Calculated properties

[r2SCAN+rVV10] GeF4 [I4/mmm]: computed band gap = 4.87 eV
[r²SCAN] LaCr4Al8(110) slab [I4/mmm], terminated by 2 Al, with 2 Al and LaCr2 beneath: work function = 4.46 eV
[PBE0] monoclinic HfO2 [P21/c], Si_{Hf}–O_{i}: binding energy (positive if they attract) (Si_Hf(0) + O_i(+2) → Si_Hf–O_i(+2)) = 0.85 eV, binding energy (positive if they attract) (Si_Hf(0) + O_i(+1) → Si_Hf–O_i(+1)) = 1.20 eV, binding energy (positive if they attract) (Si_Hf(0) + O_i(0) → Si_Hf–O_i(0)) = 0.95 eV, binding energy (positive if they attract) (Si_Hf(0) + O_i(-2) → Si_Hf–O_i(-2)) = 0.97 eV
[HSE06] monoclinic ZrO2, N_{O}–F_{i} (remark: N_O–F_i(+6) can rearrange into a lower defect; the host may rearrange around N_O–F_i(+6); N_O–F_i(+6) may not be converged; N_O–F_i can rearrange into a lower defect; F_i(+1) can rearrange into a lower defect; F_i can rearrange into a lower defect): binding energy (positive if they attract) (Fermi level at the host's own trapped hole's level) = 1.60 eV